HSE06 run on α-quartz silica [P3221], Si self-interstitial, total magnetic moment 0 μB for q = +2 and 1 μB for q = +1, metastable configuration at q = +1 (remark: one vibration describes it poorly; such barriers missed their lab check, and real ones can be far lower) finished: electron capture barrier from Marcus theory (initial charge state +2) = 0.29 eV
LAK on r2SCAN geometries run on amorphous InGaZnO4, O atom (bonded to 1 Ga and 2 Zn; to 2 Ga and 1 Zn without the defect; 3.43 Å from the defect) at interstitial H (charge -1; as a hydroxyl; nearest metals Ga at 2.5 Å, In at 2.7 Å, In at 2.9 Å, In at 2.9 Å and Zn at 3.0 Å) (remark: such values missed their lab check; a learned potential made the glass; it may ionize in a larger cell; metals trap two of the electrons, and in HSE06 such forms are almost never as stable as charge +1; includes a lasting rearrangement of the glass) finished: ¹⁷O NMR quadrupolar coupling parameter C_Q = 5.28 MHz
PBE0-D3(BJ)//ωB97X-D3(BJ) run on ligand-exchange pathway from HfF4 + SiH2Cl2 to HfClF3 + SiH2ClF in the gas phase (remark: not checked against measurements) finished: molar reaction enthalpy ΔrH at T = 298 K = -19.7 kJ mol⁻¹
LAK + Boltzmann transport with a constant mean free path run on PdTeI [P42/mmc], DFT-r2SCAN optimised crystal structure (remark: the same calculation in r2SCAN missed its lab check; without dispersion, so weakly bound layers or chains may lie too far apart; so anisotropic that a polycrystal's value can lie far from the mean; numerically unsure, as it hardly conducts in one direction) finished: ordinary RH at 295 K (H ∥ a, low-field limit, negative if electron-like) = -4.89 ×10⁻¹⁰ m³/C, RH (ordinary, B → 0, B ∥ c, T = 295 K, negative if electron-like) = -214 ×10⁻¹⁰ m³/C, 295 K ordinary Hall coeff. (low field, avg. over directions, − for electrons, + for holes) = -74.5 ×10⁻¹⁰ m³/C
r2SCAN+rVV10 with PBEsol's Born charges and ε∞ run on rocksalt MgO with 4 Mg replaced by Be in a supercell of 16 formula units, one quasi-random cell, (001) film clamped to the lattice of VN, space group P1, pseudocubic axes a ≤ b, single domain at 0 K and fixed strain (remark: not checked against measurements; r2SCAN+rVV10 missed a lab check of how strain shifts anatase's soft mode; r2SCAN+rVV10 misses the rise in permittivity seen in real (Be,Mg)O films) finished: induced out-of-plane polarisation at a field of 1 MV/cm, in the softer sense = 0.91 μC cm⁻², capacitive energy density at 1 MV/cm (E ⊥ film plane, softer bias direction) = 0.46 J/cm³
ωB97X-D3(BJ) run on reactant complex of the gas-phase ligand exchange Ni(tmeda)Cl2 + BH3 → NiH(tmeda)Cl + BH2Cl, triplet; tmeda: tetramethylethylenediamine finished: separation of the boron and chlorine atoms between which the reaction forms a bond = 2.06 Å, Mayer bond order (MBO) of the B–Cl bond created during the reaction = 0.62
HISS run on m-zirconia, S incorporated on the O sublattice, 3-fold Zr-coordinated O site, mean distance 2.09 Å, total magnetic moment 0 μB for q = +4 and 1 μB for q = +3 (remark: it has rearranged away from the named sites; one charge is never the lowest (negative U); this method missed its lab check) finished: (3+/4+) thermodynamic transition level above the valence band edge = 2.98 eV, (3+/4+) thermodynamic transition level below the conduction band edge = 3.15 eV
transition-state theory on r2SCAN+rVV10 run on clean W(110), reaction [S]* + MoCp2H2 → H* + [S]MoH(C5H5)2* (MoCp2H2 = bis(cyclopentadienyl)dihydridomolybdenum) at a full inhibitor layer of butanethiol (bound by BuSH → C4H9* + S* + ½ H2; 2.7 per nm²), supercell area 1.48 nm², p_gas = 10 Pa (remark: not checked against measurements; a spectator ligand has slipped on or left its metal; with estimated vibrations) finished: log10 of the site-normalized net reaction rate in s⁻¹ at 150 °C, with competing channels neglected = -26.4, log10 of the site-normalized net reaction rate in s⁻¹ at 250 °C, with competing channels neglected = -21.5, log10 of the site-normalized net reaction rate in s⁻¹ at 350 °C, with competing channels neglected = -18.2